B diffusing along the (10-11)[1-210] STGB of hcp Ru
functional: r²SCAN
remark: this method missed its lab check
diffusion barrier of interstitial B along [1-210]: 1.13 eV
diffusion barrier of interstitial B along [10-1-2]: 2.10 eV